Calculated properties

According to r2SCAN+rVV10, a surface Zn atom (bonded to 3 S, and to O of the adsorbate; 2.2 Å below the adsorbate-free surface's top heavy atom) beside reacted O3 (split into HO2 (with H from the slab, on S) and HOS (with SH from the slab, on Zn)) on zinc-blende ZnS(110) with one H2S per outermost Zn, two thirds intact and one third as SH + H (0.82 nm⁻² coverage) (remark: the surface is metastable, as it has a lower form; other products may be lower) has a smallest bond length d(Zn–S) of 2.26 Å, a maximum Zn–S bond length of 2.35 Å and a substrate–adsorbate bond distance d(Zn–O) of 2.08 Å.